| formula | functional | remark | result |
|---|---|---|---|
| gas-phase reaction TaF4(NMe2) → TaHF4 + MeN=CH2 | PBE0-D3(BJ) | not checked against measurements; the saddle lies below the separated products | activation enthalpy at 298 K (one step) 191.8 kJ/mol; activation entropy at 298 K and 1 bar (one step) -5 J/(mol K) |
| gas-phase reaction GaCl2(OMe) → GaHCl2 + HCHO | PBE0-D3(BJ) | not checked against measurements | activation enthalpy at 298 K (one step) 157.3 kJ/mol; activation entropy at 298 K and 1 bar (one step) -14 J/(mol K) |
| gas-phase conversion of Si(CH3)4 to SiCl(CH3)3 via protonolysis by HCl with release of CH4 | CCSD(T)//ωB97X-D3(BJ) | the same calculation in ωB97M-V missed its lab check on activation energies | activation enthalpy at 298 K (from separated reactants, singlet path) 160.0 kJ/mol |
| gas-phase reaction GaMe2(OiPr) + NH3 → GaMe2(NH2) + iPrOH | ωB97M-V//PBE0-D3(BJ) | not checked against measurements; the saddle lies below the separated products; the reactants first form a complex; the barrier from the reactants' complex may be much higher | activation enthalpy at 298 K (one step, from separated reactants) -16.9 kJ/mol; Gibbs energy of activation at 298 K and 1 bar (one step, from separated reactants) 32 kJ/mol; Gibbs energy of activation at 500 K and 1 bar (one step, from separated reactants) 65 kJ/mol; Gibbs energy of activation at 700 K and 1 bar (one step, from separated reactants) 97 kJ/mol |